DFT results

## amorphous In-Ga-Zn oxide (In:Ga:Zn = 1:2:1), O atom (bonded to 3 Ga; 2.64 Å from the defect) at interstitial H (charge +1; as a hydroxyl; nearest metals Ga at 2.5 Å, Ga at 2.5 Å, In at 2.6 Å, Ga at 2.9 Å and Ga at 3.3 Å)
r²SCAN results
remark: such values missed their lab check; a learned potential made the glass
quadrupole coupling C_Q of ¹⁷O: 4.38 MHz
field-gradient asymmetry η: 0.48

## phosphosilicate glass with one P to eight Si (modelled as Si32P4O74), reaction P-O + NH3 → P-NH2 + H-O of one molecule with one P-O bond, mean over 3 typical bonds
PBE0-D3(BJ) on r²SCAN+rVV10 geometries results
remark: the same calculation in r2SCAN+rVV10 missed its lab check on reaction energies; the glass is a bond-switching model
reaction energy (from the free gas and the empty glass, negative if favourable): 0.27 eV

## Ge(100)-(2×1) surface made up of H–Ge–Ge–OH dimers with all OH groups on one side of the row, band of the antisymmetric C-H stretch of CH3 bonded to C (6 modes per cell) at the reacting site after the step O-H* + Hf(NEtMe)4 → O-Hf(NEtMe)3* + HNEtMe, cell area 1.3 nm²
rev-vdW-DF2 results
remark: the product may have lower forms
harmonic wavenumber (intensity-weighted mean): 3004 cm-1

## electron-impact fragmentation of SiH2(NCO) gas into the positive ion SiH2⁺ and the negative ion NCO⁻
B2GP-PLYP-D3(BJ)//ωB97X-D3(BJ) results
remark: not checked against measurements
thermochemical threshold energy at 0 K: 9.49 eV

## a-InGaO (In:Ga = 1:2), Ga atom (bonded to 4 O; to 5 O without the defect; 3.70 Å from the defect) at interstitial H (charge -1; as H on metal; nearest metals In at 1.8 Å, Ga at 2.1 Å, Ga at 3.1 Å, Ga at 3.4 Å and Ga at 3.7 Å)
r²SCAN results
remark: such values missed their lab check; a learned potential made the glass; usually not the lowest form at this charge
quadrupole coupling C_Q of ⁷¹Ga: -22.0 MHz
field-gradient asymmetry η: 0.88

## HfO2/SiO2/(110) Si heterostructure, Si atom (bonded to 3 Si at 2.29 to 2.32 Å; 0.0 Å from the defect's centre; 0.9 Å into the Si from the Si/SiO2 interface at the channel's lower face) at a Si dangling bond (backed by three Si, a centre of the Pb family) (charge 0; spin moment 1 μB; 0.9 Å into the Si from the Si/SiO2 interface at the channel's lower face) in a stack
HSE06 results
remark: one small model of the interface
intrinsic-atomic-orbital (IAO) charge of Si (ground state): -0.10 e

## the gas-phase dissociation MoCp2Br2⁺ → MoCp2Br + Br⁺
ωB97M-V//ωB97X-D3(BJ) results
remark: not checked against measurements
dissociation energy at 0 K: 7.27 eV

## gaseous Cu(NH2)2, name: diamidocopper
ωB97M-V without VV10//ωB97X-D3(BJ) results
dipole moment: 0.00 D

## the reaction CH2C(CH)CH2* + O* → CH2C(C)CH2* + OH* on Ru(10-11)
rev-vdW-DF2 results
C-H distance in the transition state (breaking bond): 1.33 Å
H-O distance in the transition state (forming bond): 1.36 Å
magnitude of the transition state's imaginary frequency (rigid slab): 1430 cm-1
net Bader charge on the adsorbate in the transition state: -1.29 e
zero-point correction to the forward barrier: -0.13 eV

## the reaction AlCl2F* → AlCl2* + F* on Al/Ni-terminated NiAl(110)
rev-vdW-DF2 results
Al-F distance in the transition state (breaking bond): 3.00 Å
magnitude of the transition state's imaginary frequency (rigid slab): 57 cm-1
net Bader charge on the adsorbate in the transition state: -0.56 e
zero-point correction to the forward barrier: -0.02 eV

## gaseous Co(CO)2(NO)(OH2)⁺, doublet, cation of: aquadicarbonyl(nitrosyl)cobalt
ωB97X-D3(BJ) results
shortest Co-C distance (center to ligand): 1.943 Å
longest Co-C distance (center to ligand): 1.975 Å
Co-N distance: 1.819 Å
Co-O distance (center to ligand): 2.065 Å
C-Co-C angle: 100 degrees
smallest C-Co-N angle: 101 degrees

## the gas-phase ion-pair formation e⁻ + TiCl(OMe) → TiCl⁺ + OCH3⁻ + e⁻
CCSD(T)//ωB97X-D3(BJ) results
remark: not checked against measurements
thermochemical threshold energy at 0 K: 10.57 eV

## AlHCl2(ads) on Cu(111)
detailed balance with unit sticking on optB88-vdW//rev-vdW-DF2 results
remark: the same calculation in rev-vdW-DF2 missed its lab check on binding energies
log10 of the desorption rate constant in s⁻¹ (200 °C): 2.0
log10 of the desorption rate constant in s⁻¹ (300 °C): 4.4
log10 of the desorption rate constant in s⁻¹ (400 °C): 6.1

## gas-phase reaction Zr(NMe2) → Zr + NMe2
ωB97M(2)//PBE0-D3(BJ) results
remark: not checked against measurements; a ground state's spin is unsure; spin-orbit coupling is treated only roughly
bond dissociation enthalpy at 298 K: 339.4 kJ/mol

## MoF6 at the OH-terminated 4H-SiC(0001) surface, one OH per topmost Si, molecular adsorption, coverage 1.02 nm⁻²
HSE06-D3//r²SCAN+rVV10 results
remark: not checked against measurements; the program warned about an electronic state; the gap nearly closes, so it's sensitive to the cell and method; an idealized termination
adsorption energy (negative if bound): -0.28 eV

## β-Si3N4 (P63/m), O on N's site next to interstitial O, charge -3, on the N site with 3 Si at 1.73 to 1.74 Å, atom: O with 3 Si at 1.72 to 1.82 Å and 1 N at 2.18 Å, part of the defect
HSE06 ΔSCF on r²SCAN geometries results
remark: such values missed their lab check
core-level O 1s binding-energy shift (relative to O on N's site at charge +1): -4.85 eV